Computed values

Calculations on V<sub>5</sub>Te<sub>4</sub> (space group C2/m, monoclinic) with r2SCAN+rVV10 yield a Debye mean of the sound speeds of 2.52 km/s, a highest sound speed in any direction of 4.62 km/s, a lowest sound speed in any direction of 1.58 km/s, an acoustic impedance of a polycrystal of 25.4 MRayl and a least lattice thermal conductivity at 300 K by Cahill's model of 0.58 W/(m K).
With r2SCAN+U, we obtain for Sr<sub>16</sub>Co<sub>7</sub>InNb<sub>8</sub>O<sub>48</sub> (space group Fm-3m, cubic) a Debye mean of the sound speeds of 4.80 km/s, a highest sound speed in any direction of 7.64 km/s, a lowest sound speed in any direction of 4.18 km/s, an acoustic impedance of a polycrystal of 44.5 MRayl and a least lattice thermal conductivity at 300 K by Cahill's model of 1.34 W/(m K).
Calculations on CrAl<sub>15</sub>Sb<sub>12</sub>As<sub>4</sub> (space group R3m, rhombohedral) with r2SCAN+rVV10 yield a Debye mean of the sound speeds of 2.80 km/s, a highest sound speed in any direction of 5.30 km/s, a lowest sound speed in any direction of 1.94 km/s, an acoustic impedance of a polycrystal of 20.1 MRayl and a least lattice thermal conductivity at 300 K by Cahill's model of 0.57 W/(m K).
With r2SCAN+rVV10, we obtain for Ti<sub>3</sub>O<sub>5</sub> (space group C2/m, monoclinic) a Debye mean of the sound speeds of 4.82 km/s, a highest sound speed in any direction of 10.39 km/s, a lowest sound speed in any direction of 3.69 km/s, an acoustic impedance of a polycrystal of 35.8 MRayl and a least lattice thermal conductivity at 300 K by Cahill's model of 1.44 W/(m K).
With r2SCAN meta-GGA, we obtain for Ag<sub>8</sub>InAl<sub>7</sub>Te<sub>16</sub> (space group I-4, tetragonal) a Debye mean of the sound speeds of 1.98 km/s, a highest sound speed in any direction of 3.80 km/s, a lowest sound speed in any direction of 1.38 km/s, an acoustic impedance of a polycrystal of 19.2 MRayl and a least lattice thermal conductivity at 300 K by Cahill's model of 0.39 W/(m K).
With r2SCAN+rVV10, we obtain for Sc<sub>5</sub>Sb<sub>2</sub>Se (space group Pnma, orthorhombic) (remark: metallic, and in good metals electrons carry most of the heat) a Debye mean of the sound speeds of 3.25 km/s, a highest sound speed in any direction of 5.60 km/s, a lowest sound speed in any direction of 2.37 km/s, an acoustic impedance of a polycrystal of 27.6 MRayl and a least lattice thermal conductivity at 300 K by Cahill's model of 0.73 W/(m K).
With r2SCAN meta-GGA, we obtain for FeAsTe (space group P2<sub>1</sub>/c, monoclinic) a Debye mean of the sound speeds of 3.86 km/s, a highest sound speed in any direction of 6.14 km/s, a lowest sound speed in any direction of 3.08 km/s, an acoustic impedance of a polycrystal of 44.8 MRayl and a least lattice thermal conductivity at 300 K by Cahill's model of 0.91 W/(m K).
With r2SCAN+rVV10, we obtain for V<sub>3</sub>Sb<sub>4</sub> (space group C2/m, monoclinic) (remark: metallic, and in good metals electrons carry most of the heat) a Debye mean of the sound speeds of 3.09 km/s, a highest sound speed in any direction of 5.32 km/s, a lowest sound speed in any direction of 2.30 km/s, an acoustic impedance of a polycrystal of 34.0 MRayl and a least lattice thermal conductivity at 300 K by Cahill's model of 0.70 W/(m K).
Calculations on CuZn<sub>2</sub>GaTe<sub>4</sub> (space group I-42m, tetragonal) with r2SCAN+rVV10 yield a Debye mean of the sound speeds of 2.36 km/s, a highest sound speed in any direction of 4.19 km/s, a lowest sound speed in any direction of 1.71 km/s, an acoustic impedance of a polycrystal of 23.0 MRayl and a least lattice thermal conductivity at 300 K by Cahill's model of 0.48 W/(m K).
Calculations on GeAs2Se4 (space group R-3m) with r2SCAN+rVV10 yield a Debye mean of the sound speeds of 2.45 km/s, a highest sound speed in any direction of 4.64 km/s, a lowest sound speed in any direction of 1.90 km/s, an acoustic impedance of a polycrystal of 21.6 MRayl and a least lattice thermal conductivity at 300 K by Cahill's model of 0.56 W/(m K).
Calculations on Sr<sub>2</sub>Zn<sub>3</sub>As<sub>2</sub>O<sub>2</sub> (space group I4/mmm, tetragonal) with r2SCAN meta-GGA yield a Debye mean of the sound speeds of 3.11 km/s, a highest sound speed in any direction of 5.48 km/s, a lowest sound speed in any direction of 2.64 km/s, an acoustic impedance of a polycrystal of 28.2 MRayl and a least lattice thermal conductivity at 300 K by Cahill's model of 0.79 W/(m K).
With r2SCAN+rVV10, we obtain for stannite Cu<sub>2</sub>HgSiTe<sub>4</sub> (space group I-42m, tetragonal) a Debye mean of the sound speeds of 2.12 km/s, a highest sound speed in any direction of 3.94 km/s, a lowest sound speed in any direction of 1.47 km/s, an acoustic impedance of a polycrystal of 24.1 MRayl and a least lattice thermal conductivity at 300 K by Cahill's model of 0.44 W/(m K).
With r2SCAN+rVV10, we obtain for TiGe<sub>2</sub>O<sub>6</sub> (space group C2/c, monoclinic) a Debye mean of the sound speeds of 3.99 km/s, a highest sound speed in any direction of 6.82 km/s, a lowest sound speed in any direction of 3.17 km/s, an acoustic impedance of a polycrystal of 26.7 MRayl and a least lattice thermal conductivity at 300 K by Cahill's model of 1.16 W/(m K).
Calculations on BaRh<sub>2</sub>Zn<sub>3</sub> (space group Cmcm, orthorhombic) with r2SCAN+rVV10 (remark: metallic, and in good metals electrons carry most of the heat) yield a Debye mean of the sound speeds of 2.01 km/s, a highest sound speed in any direction of 4.49 km/s, a lowest sound speed in any direction of 1.38 km/s, an acoustic impedance of a polycrystal of 31.1 MRayl and a least lattice thermal conductivity at 300 K by Cahill's model of 0.56 W/(m K).
With r2SCAN+rVV10, we obtain for KLuGe2O6 (space group C2/c) a Debye mean of the sound speeds of 3.28 km/s, a highest sound speed in any direction of 5.90 km/s, a lowest sound speed in any direction of 2.43 km/s, an acoustic impedance of a polycrystal of 29.4 MRayl and a least lattice thermal conductivity at 300 K by Cahill's model of 0.97 W/(m K).
Calculations on AgIn<sub>2</sub>AsSe<sub>2</sub> (space group I-4m2, tetragonal) with r2SCAN+rVV10 yield a Debye mean of the sound speeds of 1.88 km/s, a highest sound speed in any direction of 3.89 km/s, a lowest sound speed in any direction of 1.33 km/s, an acoustic impedance of a polycrystal of 20.9 MRayl and a least lattice thermal conductivity at 300 K by Cahill's model of 0.41 W/(m K).
Calculations on K<sub>2</sub>FeF<sub>5</sub> (space group C2/m, monoclinic) with r2SCAN+U yield a Debye mean of the sound speeds of 2.95 km/s, a highest sound speed in any direction of 5.10 km/s, a lowest sound speed in any direction of 2.51 km/s, an acoustic impedance of a polycrystal of 15.0 MRayl and a least lattice thermal conductivity at 300 K by Cahill's model of 0.84 W/(m K).
Calculations on Ba<sub>7</sub>SrCu<sub>16</sub>O<sub>16</sub> (space group I-42m, tetragonal) with r2SCAN meta-GGA yield a Debye mean of the sound speeds of 2.20 km/s, a highest sound speed in any direction of 5.23 km/s, a lowest sound speed in any direction of 1.68 km/s, an acoustic impedance of a polycrystal of 25.3 MRayl and a least lattice thermal conductivity at 300 K by Cahill's model of 0.67 W/(m K).
With r2SCAN meta-GGA, we obtain for La<sub>8</sub>YSc<sub>7</sub>O<sub>24</sub> (space group P-1, triclinic) a Debye mean of the sound speeds of 4.18 km/s, a highest sound speed in any direction of 7.01 km/s, a lowest sound speed in any direction of 3.55 km/s, an acoustic impedance of a polycrystal of 39.8 MRayl and a least lattice thermal conductivity at 300 K by Cahill's model of 1.16 W/(m K).
With r2SCAN meta-GGA, we obtain for Ca<sub>7</sub>FeNb<sub>8</sub>F<sub>48</sub> (space group P-1, triclinic) a Debye mean of the sound speeds of 1.96 km/s, a highest sound speed in any direction of 4.43 km/s, a lowest sound speed in any direction of 1.23 km/s, an acoustic impedance of a polycrystal of 8.0 MRayl and a least lattice thermal conductivity at 300 K by Cahill's model of 0.53 W/(m K).
With r2SCAN+rVV10, we obtain for Ba<sub>2</sub>Sc<sub>2</sub>O<sub>5</sub> (space group Pbam, orthorhombic) a Debye mean of the sound speeds of 3.59 km/s, a highest sound speed in any direction of 6.18 km/s, a lowest sound speed in any direction of 2.41 km/s, an acoustic impedance of a polycrystal of 31.3 MRayl and a least lattice thermal conductivity at 300 K by Cahill's model of 0.97 W/(m K).